Relaxed structures from a DFT study of the reaction C4H9O3P* + H* → C4H10 + O3P* at a full inhibitor layer of butylphosphonic acid (bound by BuPO3H2 → PC4H10O3* + H*; 2.8 per nm²) on wurtzite CoO(0001) with 5.7 bridging OH per nm² (a model of cobalt's native oxide)

They can include metastable forms and reference structures, such as a clean host or a free molecule. Learned potentials proposed many of the starting structures, and made any amorphous part.

A slab (C12Co48H50O68P4), relaxed in r2SCAN+rVV10 with the first 40 atoms held:
182
Lattice="12.7368 0 0 -6.3684 11.0304 0 0 0 30" pbc="T T F"
H 1.754 0.906 6
H 8.122 0.905 6.001
H 0.161 3.662 6
H 6.529 3.664 6.001
H -1.429 6.42 6.001
H 4.937 6.42 6
H -3.023 9.176 6.001
H 3.343 9.177 6.001
O 1.616 0.841 6.953
O 7.983 0.842 6.953
O 4.662 0.851 7.036
O 11.029 0.853 7.035
O 0.023 3.599 6.952
O 3.07 3.609 7.035
O 6.391 3.6 6.953
O 9.437 3.61 7.036
O -1.568 6.356 6.953
O 1.477 6.366 7.035
O 4.799 6.357 6.953
O 7.845 6.368 7.035
O -3.161 9.113 6.953
O -0.115 9.124 7.035
O 3.206 9.114 6.953
O 6.253 9.125 7.036
Co -0.131 1.685 7.573
Co 6.237 1.686 7.574
Co -1.722 4.443 7.574
Co 4.645 4.444 7.575
Co -3.314 7.199 7.574
Co 3.053 7.201 7.575
Co -4.906 9.958 7.574
Co 1.461 9.959 7.574
Co 3.227 1.888 7.74
Co 9.595 1.89 7.74
Co 1.635 4.645 7.739
Co 8.002 4.647 7.74
Co 0.044 7.403 7.741
Co 6.411 7.405 7.74
Co -1.549 10.16 7.74
Co 4.818 10.162 7.739
O 6.386 1.813 9.535
O 0 1.876 9.514
O -1.659 4.596 9.541
O 4.72 4.579 9.547
O -3.189 7.339 9.529
O -4.809 10.12 9.531
O 3.098 7.327 9.554
O 1.532 10.086 9.554
O 3.16 1.842 9.68
O 9.434 1.848 9.663
O 1.524 4.598 9.674
O 7.889 4.563 9.676
O -0.069 7.297 9.681
O 6.269 7.355 9.653
O -1.632 10.082 9.665
O 4.704 10.075 9.653
Co 11.097 0.947 10.08
Co 1.549 0.915 10.221
Co 4.791 0.921 10.248
Co 7.912 6.456 10.176
Co -3.247 9.165 10.227
Co 6.279 3.621 10.259
Co -0.094 3.702 10.293
Co 3.124 3.702 10.319
Co 9.523 3.691 10.327
Co -1.662 6.395 10.344
Co 4.678 6.407 10.255
Co -0.04 9.144 10.326
Co 3.09 9.151 10.259
Co 6.335 9.209 10.253
Co 7.895 0.849 10.353
Co 1.527 6.423 10.383
O 11.059 0.968 11.991
O 7.842 6.523 12.099
O 1.637 0.874 12.197
O 4.828 0.954 12.165
O -0.104 3.635 12.213
O 6.253 3.569 12.228
O 9.432 3.726 12.237
O 4.771 6.402 12.209
O -0.111 9.127 12.246
O -3.216 9.16 12.179
O 3.24 9.181 12.213
O 6.324 9.244 12.187
O 8.016 0.778 12.316
O 3.029 3.707 12.266
O -1.684 6.368 12.257
O 1.512 6.405 12.304
Co 0.009 1.777 12.469
Co 7.785 4.658 12.698
Co 3.223 1.845 12.823
Co 4.681 4.557 12.808
Co -3.249 7.318 12.772
Co 3.131 7.306 12.82
Co -4.796 10.076 12.849
Co -1.633 10.143 12.796
Co 4.751 10.221 12.812
Co 9.587 1.86 12.929
Co 6.311 7.422 12.891
Co 1.57 9.949 12.898
Co 6.457 1.797 13.034
Co 1.437 4.579 13.134
Co -1.73 4.537 13.244
Co -0.083 7.297 13.267
O -0.156 5.415 14.158
O 10.917 2.343 14.381
O 8.258 2.55 14.419
O 1.376 8.597 14.354
O 7.293 5.377 14.534
O 5.42 10.96 14.533
P -0.574 1.43 14.556
O 3.65 1.815 14.745
H 8.783 3.324 14.728
O -3.735 7.251 14.74
O 6.114 1.156 14.842
O 4.734 4.842 14.827
O 3.428 7.239 14.789
O 5.887 8.101 14.783
O -4.563 9.771 14.826
O -2.038 10.421 14.755
O 9.721 4.849 14.901
O 1.932 3.87 14.999
H 5.688 5.061 14.975
H 4.218 5.656 15.028
H -2.081 7.564 15.042
H 4.942 7.843 14.973
O -1.157 7.89 14.965
H -4.45 8.802 14.966
H 5.937 9.062 14.957
H -3.64 10.11 14.976
H 2.782 3.39 15.063
H -0.162 5.35 15.117
H -1.233 8.859 15.083
H 8.305 1.888 15.175
P 8.598 5.829 15.224
P 4.695 0.821 15.274
H 1.275 3.173 15.303
P 2.411 8.239 15.47
O 0.377 1.865 15.62
O 3.105 9.431 16.036
H 1.092 6.424 16.209
H 2.682 11.021 16.253
O 8.916 0.965 16.401
H 9.816 1.305 16.462
C 1.583 7.254 16.723
H 6.92 4.213 16.989
C 8.287 5.885 16.986
C 4.617 0.76 17.061
H 7.529 6.657 17.157
H 0.803 7.864 17.186
H -0.824 9.846 17.197
H 3.599 0.464 17.338
H 8.581 3.77 17.315
H 3.387 6.201 17.255
H 6.662 0.159 17.365
H 4.766 1.78 17.428
C 7.822 4.531 17.525
H -3.531 6.212 17.483
C -0.704 10.84 17.646
C 2.562 6.711 17.765
H 1.435 4.927 18.15
H 3.007 7.544 18.319
C 1.908 5.728 18.728
H 6.053 2.985 19.034
C 7.536 4.557 19.021
H 3.7 4.597 19.172
H 6.81 5.349 19.238
C -0.795 10.709 19.161
H 7.699 2.409 19.278
H 1.105 6.233 19.276
H 0.127 8.753 19.324
H 1.267 10.094 19.42
H -1.794 10.354 19.44
C 7.005 3.219 19.516
H 5.686 0.667 19.616
H 8.452 4.821 19.56
C 2.91 5.13 19.707
C 0.266 9.765 19.712
H 3.386 5.909 20.307
H 2.435 4.424 20.389
H 6.839 3.222 20.594
H 0.232 9.71 20.801
